At the DFT-r2SCAN level, TiTa5 (P21/m) shows a reflectance (450 nm) of 42 %, a reflectance (550 nm) of 36 %, a reflectance (633 nm) of 58 % and a reflectance (650 nm) of 64 %.
According to DFT-r2SCAN, intermetallic RuAl2 (I4/mmm, no. 139) has a reflectance (450 nm) of 51 %, a reflectance (550 nm) of 44 %, a reflectance (633 nm) of 44 % and a reflectance (650 nm) of 43 %.
According to DFT-r2SCAN, intermetallic Ti4MoGa3 (I4/mmm, no. 139) has a reflectance (450 nm) of 54 %, a reflectance (550 nm) of 53 %, a reflectance (633 nm) of 57 % and a reflectance (650 nm) of 57 %.
According to DFT-r2SCAN, Ti5Si2C3 (R-3m) has a reflectance (450 nm) of 46 %, a reflectance (550 nm) of 49 %, a reflectance (633 nm) of 50 % and a reflectance (650 nm) of 51 %.
At the DFT-r2SCAN level, the yttrium palladium arsenide Y3Pd4As4 (Immm, no. 71) shows a reflectance (450 nm) of 41 %, a reflectance (550 nm) of 47 %, a reflectance (633 nm) of 41 % and a reflectance (650 nm) of 41 %.
According to DFT-r2SCAN, intermetallic Ba2CuAu3 (Fmmm, no. 69) has a reflectance (450 nm) of 41 %, a reflectance (550 nm) of 45 %, a reflectance (633 nm) of 49 % and a reflectance (650 nm) of 49 %.
At the DFT-r2SCAN level, CsCl-type lithium auride shows a reflectance (450 nm) of 75 %, a reflectance (550 nm) of 83 %, a reflectance (633 nm) of 82 % and a reflectance (650 nm) of 81 %.
According to DFT-r2SCAN, Nb2BN (Cmcm) has a reflectance (450 nm) of 47 %, a reflectance (550 nm) of 47 %, a reflectance (633 nm) of 50 % and a reflectance (650 nm) of 50 %.
At the DFT-r2SCAN level, Ba2PdPt4Ga3 (P-4m2) shows a reflectance (450 nm) of 50 %, a reflectance (550 nm) of 49 %, a reflectance (633 nm) of 52 % and a reflectance (650 nm) of 51 %.
According to DFT-r2SCAN, intermetallic Zr4AlSn (I422, no. 97) has a reflectance (450 nm) of 51 %, a reflectance (550 nm) of 50 %, a reflectance (633 nm) of 50 % and a reflectance (650 nm) of 50 %.
At the DFT-r2SCAN level, the barium magnesium zinc germanide BaMg2ZnGe (I4mm, no. 107) shows a reflectance (450 nm) of 49 %, a reflectance (550 nm) of 54 %, a reflectance (633 nm) of 59 % and a reflectance (650 nm) of 58 %.
At the r²SCAN+rVV10 level, the palladium platinum selenide Pd3PtSe8 (R-3m, no. 166) shows a reflectance (450 nm) of 51 %, a reflectance (550 nm) of 53 %, a reflectance (633 nm) of 50 % and a reflectance (650 nm) of 50 %.
At the DFT-r2SCAN level, the scandium rhodium indium germanide Sc3RhIn3Ge2 (P-62m, no. 189) shows a reflectance (450 nm) of 53 %, a reflectance (550 nm) of 49 %, a reflectance (633 nm) of 48 % and a reflectance (650 nm) of 48 %.
According to DFT-r2SCAN, the barium zinc gallium germanide Ba2Zn3Ga4Ge (P-4m2, no. 115) has a reflectance (450 nm) of 56 %, a reflectance (550 nm) of 54 %, a reflectance (633 nm) of 57 % and a reflectance (650 nm) of 56 %.
At the DFT-r2SCAN level, the rhodium iridium oxide RhIrO4 (I41md, no. 109) shows a reflectance (450 nm) of 26 %, a reflectance (550 nm) of 22 %, a reflectance (633 nm) of 23 % and a reflectance (650 nm) of 24 %.
At the r²SCAN+rVV10 level, the zirconium telluride Zr2Te3 (R-3, no. 148) shows a reflectance (450 nm) of 33 %, a reflectance (550 nm) of 34 %, a reflectance (633 nm) of 39 % and a reflectance (650 nm) of 38 %.
According to DFT-r2SCAN, intermetallic Ti2CuIn (P4/mmm, no. 123) has a reflectance (450 nm) of 48 %, a reflectance (550 nm) of 52 %, a reflectance (633 nm) of 50 % and a reflectance (650 nm) of 50 %.
According to DFT-r2SCAN, BaNiRhGe2 (I-4m2) has a reflectance (450 nm) of 41 %, a reflectance (550 nm) of 43 %, a reflectance (633 nm) of 55 % and a reflectance (650 nm) of 57 %.
At the DFT-r2SCAN level, ordered PdIn0.5Ga0.5 (P63/mmc, no. 194) shows a reflectance (450 nm) of 56 %, a reflectance (550 nm) of 58 %, a reflectance (633 nm) of 58 % and a reflectance (650 nm) of 59 %.
At the r²SCAN+rVV10 level, the indium zirconium sulfide InZrS2 (P3m1, no. 156) shows a reflectance (450 nm) of 44 %, a reflectance (550 nm) of 31 %, a reflectance (633 nm) of 32 % and a reflectance (650 nm) of 32 %.
At the DFT-r2SCAN level, the rhodium iridium zinc silicide RhIrZnSi (F-43m, no. 216) shows a reflectance (450 nm) of 47 %, a reflectance (550 nm) of 46 %, a reflectance (633 nm) of 47 % and a reflectance (650 nm) of 47 %.
According to DFT-r2SCAN, the scandium platinum aluminum silicide Sc2Pt2Al3Si (Cm, no. 8) has a reflectance (450 nm) of 49 %, a reflectance (550 nm) of 51 %, a reflectance (633 nm) of 54 % and a reflectance (650 nm) of 54 %.
According to DFT-r2SCAN, Ba3Zn4Al2 (C2/m) has a reflectance (450 nm) of 47 %, a reflectance (550 nm) of 49 %, a reflectance (633 nm) of 56 % and a reflectance (650 nm) of 56 %.
According to DFT-r2SCAN, the magnesium cobalt phosphide MgCo3P2 (C2/m, no. 12) has a reflectance (450 nm) of 47 %, a reflectance (550 nm) of 49 %, a reflectance (633 nm) of 53 % and a reflectance (650 nm) of 53 %.
According to DFT-r2SCAN, intermetallic La3Ni2Cu4 (C2/m, no. 12) has a reflectance (450 nm) of 55 %, a reflectance (550 nm) of 55 %, a reflectance (633 nm) of 57 % and a reflectance (650 nm) of 57 %.
At the DFT-r2SCAN level, the strontium yttrium germanide SrYGe3 (Cmcm, no. 63) shows a reflectance (450 nm) of 41 %, a reflectance (550 nm) of 43 %, a reflectance (633 nm) of 44 % and a reflectance (650 nm) of 44 %.
According to DFT-r2SCAN, intermetallic TaAu5 (C2/m, no. 12) has a reflectance (450 nm) of 47 %, a reflectance (550 nm) of 55 %, a reflectance (633 nm) of 59 % and a reflectance (650 nm) of 60 %.
According to DFT-r2SCAN, intermetallic LaMg9Ag2 (I41/amd, no. 141) has a reflectance (450 nm) of 64 %, a reflectance (550 nm) of 67 %, a reflectance (633 nm) of 73 % and a reflectance (650 nm) of 74 %.
According to DFT-r2SCAN, intermetallic Sr4Ag2In (R-3m, no. 166) has a reflectance (450 nm) of 44 %, a reflectance (550 nm) of 57 %, a reflectance (633 nm) of 69 % and a reflectance (650 nm) of 70 %.
According to r²SCAN+rVV10, La4GaTeSe2 (P2/m) has a reflectance (450 nm) of 22 %, a reflectance (550 nm) of 29 %, a reflectance (633 nm) of 33 % and a reflectance (650 nm) of 35 %.
According to DFT-r2SCAN, intermetallic BaZn2Al4 (Cmmm, no. 65) has a reflectance (450 nm) of 68 %, a reflectance (550 nm) of 69 %, a reflectance (633 nm) of 72 % and a reflectance (650 nm) of 73 %.
According to DFT-r2SCAN, La2AgAu2 (P4/mbm) has a reflectance (450 nm) of 38 %, a reflectance (550 nm) of 50 %, a reflectance (633 nm) of 61 % and a reflectance (650 nm) of 62 %.